Simulation summary

Calculations on CsNa2Sb in R-3m with PET-OMat-S (machine-learned potential) yield a heat of formation of -0.4 eV atom⁻¹. With r²SCAN, we obtain for trigonal Ca2CdO3 in #164 (same cell size and shape as Ca2MgO3) a CBM effective mass of 0.44 m_e. Calculations on tetragonal Ta2W2Co in #139 with HSE06 (remark: not the ground state) yield a calculated band gap of 0.0 eV. With r²SCAN, we obtain for monoclinic TaMo2O8 in #12 a calculated band gap of 0.0 eV. Calculations on hexagonal Kr in #194 with SevenNet-l3i5+D3(BJ) (machine-learned potential) yield a V/N of 51 Å³/atom. With PET-OMAD-S (machine-learned potential), we obtain for trigonal In5GaP5As in #156 a B0 of 64 GPa. With r²SCAN, we obtain for orthorhombic PbGe3Se2Te2 in #42 (same cell size and shape as Sn3PbSe2Te2) a calculated band gap of 0.8 eV. Calculations on rhombohedral CB4Cl6O in #160 (under 1 GPa pressure) with r2SCAN+D3(BJ) yield a calculated band gap of 4.4 eV. With r²SCAN, we obtain for tetragonal Co3PtNi2 in #141 a calculated band gap of 0.0 eV. With PBEsol, we obtain for tetragonal Ni12AlP3 in #123 a second-order elastic constant C33 of 324.1 GPa, a second-order elastic constant C44 of 107.9 GPa, a ν (Hill average) of 0.319, a polycrystalline P-wave velocity of 6.533 km/s, a transverse sound velocity vt of the polycrystalline aggregate of 3.366 km/s and a Debye temperature from elastic wave velocities of 514.1 K. Calculations on monoclinic YMn3Ga9 in #12 (+3% [001] uniaxial strain) with PBEsol yield a magnetic moment of 0.3 Bohr magnetons per atom. With PBEsol, we obtain for LiNbO3-type LiTaO3 (+2% [1-100] uniaxial strain) (remark: doubtful) a CBM effective mass of 0.84 m_e.